* CuTaSn [P63/mmc]: PET-OMat-S (machine-learned potential) (remark: without LO-TO splitting) highest-frequency Γ mode without LO–TO splitting 194 cm^-1
* ordered Cs0.25Rb0.75Br2 [Cm]: GGA-PBEsol (remark: without LO-TO splitting) highest-frequency Γ mode without LO–TO splitting 214 cm^-1
* Fe7Ga [I4/mmm], (110) biaxial strain, ε = +1.5%: GGA-PBEsol (remark: without LO-TO splitting) highest-frequency Γ mode without LO–TO splitting 303 cm^-1
* Gd3ScO [Pm-3m], (001) biaxial strain, ε = -2.4%: GGA-PBEsol (remark: not the ground state; without LO-TO splitting) highest-frequency Γ mode without LO–TO splitting 367 cm^-1
* ScCu4Au [F-43m]: GGA-PBEsol (remark: without LO-TO splitting) highest-frequency Γ mode without LO–TO splitting 334 cm^-1
* SrPdSb [P-6m2]: PET-OMAD-S (machine-learned potential) (remark: without LO-TO splitting) highest-frequency Γ mode without LO–TO splitting 195 cm^-1
* YNiSiN [P4/nmm]: r2SCAN meta-GGA (remark: without LO-TO splitting) highest-frequency Γ mode without LO–TO splitting 824 cm^-1
* Sc6GaN7 [R-3]: PET-OMat-S (machine-learned potential) (remark: without LO-TO splitting) highest-frequency Γ mode without LO–TO splitting 577 cm^-1
* CaLaAuZn [F-43m]: vdW-DF-cx (remark: without LO-TO splitting) highest-frequency Γ mode without LO–TO splitting 175 cm^-1
* In4P2BiSb [P3m1]: DFT-LDA (remark: without LO-TO splitting) highest-frequency Γ mode without LO–TO splitting 314 cm^-1
* Sr2InBiO6 [C2/m]: MACE-MPA-0 (machine-learned potential) (remark: without LO-TO splitting) highest-frequency Γ mode without LO–TO splitting 621 cm^-1
* PtAu3 [P4/mmm], lattice parameters set to NiAu3 values: GGA-PBEsol (remark: without LO-TO splitting) highest-frequency Γ mode without LO–TO splitting 203 cm^-1
* Ag2Sb2O7 [C2/m]: MACE-MPA-0 (machine-learned potential) (remark: doubtful: it relaxed to a cell whose proportions differ from the given one's by over 8%; without LO-TO splitting) highest-frequency Γ mode without LO–TO splitting 754 cm^-1
* alpha-cristobalite gallium(III) phosphate: PET-OMAD-S (machine-learned potential) (remark: without LO-TO splitting) highest-frequency Γ mode without LO–TO splitting 1146 cm^-1
* WTaGeSi3 [Amm2]: PET-MAD-S 1.6 (machine-learned potential) (remark: without LO-TO splitting) highest-frequency Γ mode without LO–TO splitting 368 cm^-1
* TaIrGa5 [P4/mmm]: PET-OMat-S (machine-learned potential) (remark: without LO-TO splitting) highest-frequency Γ mode without LO–TO splitting 238 cm^-1
* Cu2CdIn2Se5 [Cm]: MACE-MPA-0+D3(BJ) (machine-learned potential) (remark: without LO-TO splitting) highest-frequency Γ mode without LO–TO splitting 224 cm^-1
* BaMgOPo [P63mc], (0001) biaxial strain, ε = +3%: r2SCAN meta-GGA (remark: without LO-TO splitting) highest-frequency Γ mode without LO–TO splitting 632 cm^-1
* AcCuOTe [P4/nmm]: r2SCAN+D4 (remark: without LO-TO splitting) highest-frequency Γ mode without LO–TO splitting 405 cm^-1
* TiPdPtIn [F-43m]: PET-OMat-S (machine-learned potential) (remark: without LO-TO splitting) highest-frequency Γ mode without LO–TO splitting 174 cm^-1
* Ti2WNi [Fm-3m]: MACE-MPA-0 (machine-learned potential) (remark: without LO-TO splitting) highest-frequency Γ mode without LO–TO splitting 195 cm^-1
* YFe2P2 [I4/mmm]: HSE06 hybrid DFT (remark: without LO-TO splitting) highest-frequency Γ mode without LO–TO splitting 429 cm^-1
* Ga2Al5As2Sb5 [R3m], uniaxially strained by +2.4% along [0001], zero transverse strain: PET-OMat-S (machine-learned potential) (remark: without LO-TO splitting) highest-frequency Γ mode without LO–TO splitting 334 cm^-1
* In3AlSbAs3 [Amm2]: GGA-PBEsol (remark: without LO-TO splitting) highest-frequency Γ mode without LO–TO splitting 333 cm^-1
* Fr2Tl2I3Br [Pm]: GGA-PBEsol (remark: without LO-TO splitting) highest-frequency Γ mode without LO–TO splitting 73 cm^-1
* BaIrNiCu [R3m], (0001) biaxial strain, ε = +1.6%: HSE06 hybrid DFT (remark: without LO-TO splitting) highest-frequency Γ mode without LO–TO splitting 217 cm^-1
* SrAgZn2Sn [Imm2]: GGA-PBEsol (remark: without LO-TO splitting) highest-frequency Γ mode without LO–TO splitting 188 cm^-1
* Rh3Ru [Pm-3m], lattice parameters set to Rh3Co values: PET-OMat-S (machine-learned potential) (remark: without LO-TO splitting) highest-frequency Γ mode without LO–TO splitting 229 cm^-1
* Fe3PtPd2 [Cmmm]: MACE-MPA-0 (machine-learned potential) (remark: without LO-TO splitting) highest-frequency Γ mode without LO–TO splitting 205 cm^-1
* Sr2Bi2O7 [Imma], -0.8% axial strain in the [001] direction: HSE06 hybrid DFT (remark: without LO-TO splitting) highest-frequency Γ mode without LO–TO splitting 714 cm^-1
* TiMoCN [R-3m]: PET-OMAD-S (machine-learned potential) (remark: without LO-TO splitting) highest-frequency Γ mode without LO–TO splitting 673 cm^-1
* L12 TaRh3 [Pm-3m]: optB88-vdW (remark: without LO-TO splitting) highest-frequency Γ mode without LO–TO splitting 220 cm^-1